First-principles data

crystal  space group  functional  remark  result
Mg2SiSe4  I-42m  MS-PBEl  -  conduction-band effective mass 0.26 m₀
MgInBr₂Cl  P4/mmm  PBEsol  -  highest Gamma-point phonon wavenumber of the calculated cell 337.4 cm⁻¹
K₂TeBr₄  I4/mmm  PBEsol  -  conduction-band effective mass 0.54 m₀
In2Ga3AlAs6  P-4m2  LAK  doubtful: it includes the strain energy of another functional's geometry  E_form -0.46 eV atom⁻¹